Heusler ScPd2Sn, at the r2SCAN equilibrium geometry by r²SCAN+SOC + Boltzmann transport with a constant mean free path (remark: the same calculation in r2SCAN missed its lab check) → apparent carrier concentration from the magnitude of the mean Hall coefficient at 295 K 1.65 ×10²² cm⁻³, μ_Hall/ℓ (T = 295 K, MFP ℓ in nm) 2.68 cm2/V·s
zinc blende GeSi in F-43m, Bi at the Ge position, ordered cell, defect charge +1 by r²SCAN + T-matrix (remark: not checked against measurements; the real, disordered material conducts heat much less well) → resonance frequency for phonon scattering 2.0 THz
gaseous XeF2, name: xenon difluoride by ωB97X-D3(BJ) → Hirshfeld charge q(Xe) 0.58 e, Hirshfeld partial charge on each fluorine atom -0.29 e
beryllium selenide (BeSe) in F-43m, shear displacement of 1/2[110] across the (001) slip plane, d = 1.29 Å between the atomic planes on either side of the cut by HSE06 on r²SCAN geometries (remark: not checked against measurements) → γ_usf with in-plane atomic positions held fixed and relaxation along the plane normal 2886 mJ/m²
aqueous conversion of [Zn(HO2)2(H2O)3] (trigonal bipyramidal, singlet, ligand bound by 2 O, protonated at O ×2) to [Zn(HO2)(H2O2)(OH)(H2O)2] (trigonal bipyramidal, singlet, ligand bound by 1 O and 1 OH, protonated at O ×2 and coordinated O), balanced by liquid water; ligand, in any protonation state: peroxide by ωB97M-V/SMD//B3LYP-D4 with no outer waters (remark: not checked against measurements) → standard Gibbs free energy change at 25 °C -2.8 kJ mol⁻¹
Os grown pseudomorphically on Pt(110) by rev-vdW-DF2 (remark: the same calculation in r2SCAN+rVV10 missed its lab check on wetting) → formation energy per atom of monolayer 1 relative to the unstrained bulk metal (negative = wetting) 1.19 eV, layer-resolved formation energy per atom, ML 2, relative to unstrained bulk metal 0.10 eV, layer-resolved formation energy per atom, ML 3, relative to unstrained bulk metal 0.22 eV, Δγ for the first monolayer, bulk-metal reference 1.72 J/m2, binding energy per atom of the first monolayer relative to free atoms (positive = bound) 7.52 eV, energy per atom to bury the first monolayer beneath the top substrate layer -0.66 eV
SiBrI2(ads) → SiI2(ads) + Br(ads) on Si-terminated TaSi2(10-12) by harmonic transition-state theory on RPBE//rev-vdW-DF2 → log10 of the forward rate coefficient in s⁻¹ at 200 °C 9.6, log10 of the forward rate coefficient in s⁻¹ at 300 °C 10.1, log10 of the forward rate coefficient in s⁻¹ at 400 °C 10.4, log10 of the site-normalized backward rate constant in s⁻¹ at unit coverages, 300 °C 8.2
N at the Σ5 (210)[001] symmetric tilt grain boundary in fcc Rh, interstitial occupancy, solute areal density of 1.24×10¹⁴ cm⁻² by r²SCAN + Landauer transport (remark: this method missed its lab check on pure metals' clean boundaries; may not be converged) → segregation-induced change in GB specific resistance 0.031 fΩ m², RA 0.340 fΩ m², electron reflection coefficient R (mean) 44.5 %, Landauer conductance per unit area 1.308 ×10¹⁵ S/m²